First-principles data

Crystal  Symmetry  Case  Method  Net spin on all the B atoms [electrons]  Net spin on all the Co atoms [electrons]  Net spin on all the N atoms [electrons]
BN  #216  Co replacing B, defect charge 0, total spin 1, approximate point group Cs  r2SCAN on HSE06 geometries  0.07  1.53  0.40